First-principles data

crystal & system & method & remark & result \\
\hline
reaction Ir(acac)(CO)2* → Ir(CO)2* + acac* on Si-terminated IrSi(011) (axes b < a < c) & acac: acetylacetonate & rev-vdW-DF2 & this method puts whole depositions too far uphill & reaction energy with each species adsorbed separately -1.32 eV \\
gas-phase dissociative ionization e⁻ + 1-C4H8 → CH3CHCHCH2⁺ + H + 2 e⁻ & parent molecule: 1-butene & ωB97M-V//ωB97X-D3(BJ) & - & thermodynamic threshold (T = 0 K) 10.86 eV \\